Calculated properties

optB88-vdW//rev-vdW-DF2 gives H scission step SiH$_{3}$OC(CH$_{3}$)(CHC(CH$_{3}$)(O))* → SiH$_{2}$OC(CH$_{3}$)(CHC(CH$_{3}$)(O))* + H* on the (110) facet of Mo (remark: the same calculation in rev-vdW-DF2 missed its lab check; it probably has a faster way to split) an E$_{a}$,app (from the gas-phase reactant) of -4.16 eV.
optB88-vdW//rev-vdW-DF2 predicts that the reaction Ru(EtCp)(dmpd)* → Ru(CH3C(CH)CHC(CH2)CH3)(EtCp)* + H* on Ru(0001) precovered with 5.0 O per nm² (1.59 nm² cell, dmpd: 2,4-dimethylpentadienyl) (remark: the same calculation in rev-vdW-DF2 missed its lab check on clean surfaces' barriers; any barrier to entering the layer is left out) has an E$_{a}$,app (from the gas-phase reactant) of -0.90 eV.